DFT results

compound & system & theory & remark & result \\
\hline
low-density a-InGaZnO$_{4}$ (ρ = 5.24 g/cm³) & Ga atom (bonded to 4 O at 1.82 to 1.85 Å), quenched structure 7, no defects & r2SCAN & such values missed their lab check; a learned potential made the glass; the sign means little, as η is near 1 & ⁷¹Ga QCC (C_Q) -9.1 MHz; electric-field-gradient (EFG) asymmetry η 0.97 \\
amorphous InGaZnO_x (In/Ga/Zn molar ratio 2/1/1) & Ga atom (bonded to 5 O; 3.69 Å from the defect) at an O vacancy (charge +2; the missing O was bonded to 1 In, 1 Ga and 2 Zn; nearest metals Zn at 1.9 Å, Ga at 2.0 Å, In at 2.0 Å, Zn at 2.7 Å and Zn at 3.7 Å) & HSE06 on r2SCAN geometries & such values missed their lab check; a learned potential made the glass; includes a lasting rearrangement of the glass & ⁷¹Ga QCC (C_Q) -18.6 MHz \\
amorphous Ga2O3 & Ga atom (bonded to 4 O; 3.62 Å from the defect) at an O vacancy holding two H (charge +2; as one H on metal and a hydroxyl; the missing O was bonded to 3 Ga; nearest metals Ga at 1.8 Å, Ga at 1.8 Å, Ga at 2.6 Å, Ga at 3.1 Å and Ga at 3.5 Å) & r2SCAN & such values missed their lab check; a learned potential made the glass & ⁷¹Ga QCC (C_Q) -13.5 MHz; electric-field-gradient (EFG) asymmetry η 0.77 \\
amorphous In-Ga oxide (In:Ga = 1:2) & Ga atom (bonded to 6 O; 3.93 Å from the defect) at interstitial H (charge -1; as a hydroxyl; nearest metals Ga at 2.5 Å, In at 2.6 Å, Ga at 2.6 Å, In at 2.8 Å and Ga at 2.9 Å) & LAK on r2SCAN geometries & such values missed their lab check; a learned potential made the glass; metals trap two of the electrons, and in HSE06 such forms are almost never as stable as charge +1; includes a lasting rearrangement of the glass & ⁷¹Ga QCC (C_Q) 9.0 MHz \\